Calculated properties

Q: What does vdW-DF-cx give for RuBi4Br2 (I4/m) (+1% biaxial strain in the (110) plane) (remark: doubtful: the cells may differ in a second way, such as a distortion that only some of them made, so their differences needn't come from the stated change)?
A: The me* is 0.53 mₑ.

Task: estimate the HSE06+D3(BJ) result for monoclinic C6H9N3S2 (P2_1) (under biaxial strain of -3% in the (001) plane) (remark: doubtful: the cell isn't fully relaxed).
Answer: me* 1.66 mₑ

Task: estimate the GLLB-SC result for monoclinic ZnBH5 (C2/c).
Answer: me* 0.56 mₑ

Task: estimate the rVV10 result for monoclinic C14H24Si2 (C2/m) (external pressure of 1 GPa) (remark: doubtful).
Answer: me* 2.03 mₑ

Q: What does PBEsol+D3(BJ) give for hydrogen bromide phase III (Cmc2_1) (under biaxial strain of -2.4% in the (001) plane)?
A: The me* is 0.34 mₑ.

Q: What does mTASK give for orthorhombic C5H10CdN4O4S2 (P2_12_12_1) (external pressure of 6 GPa) (remark: doubtful)?
A: The me* is 4.68 mₑ.

Q: What does r2SCAN give for Ga2TeSe2 (P1)?
A: The me* is 0.18 mₑ.

Q: What does r2SCAN give for monoclinic Ca4Sr2SeTe5 (C2/m) (under uniaxial strain of -2% in the [010] direction) (remark: doubtful)?
A: The me* is 0.36 mₑ.

Task: estimate the r2SCAN result for cubic CaSiO3 perovskite (Pm-3m) (-3% uniaxial strain along [001]).
Answer: me* 0.39 mₑ

Q: What does r2SCAN give for monoclinic niobium vanadium oxide NbVO5 (Cc) (under uniaxial strain of +1% in the [010] direction) (remark: doubtful)?
A: The me* is 1.95 mₑ.

Task: estimate the HSE06 result for β-tin monosulfide (under biaxial strain of -2% in the (010) plane).
Answer: me* 0.26 mₑ
As measured, unstrained SnS (orthorhombic, Pnma) has an electron mass of 0.45 m_e (density-of-states).

Q: What does HSE06 give for tetragonal Fr2AsOF5 (I4mm) (under uniaxial strain of -0.8% in the [110] direction)?
A: The me* is 0.56 mₑ.

Q: What does PBEsol give for rhombohedral barium bismuth tantalum oxide Ba2BiTaO6 (R-3) (sheared by +2.4% between the [1-100] and [0001] axes)?
A: The me* is 0.47 mₑ.

Task: estimate the PBEsol result for monoclinic tantalum niobium vanadium oxide TaNb2VO10 (Cm) (external pressure of 6 GPa).
Answer: me* 0.74 mₑ

Task: estimate the r2SCAN result for Ga2ScAlO6 (C2/m).
Answer: me* 0.37 mₑ

Q: What does HSE06+D3 give for monoclinic C8H2Cl4O4 (C2/m) (external pressure of 1.5 GPa) (remark: doubtful)?
A: The me* is 2.00 mₑ.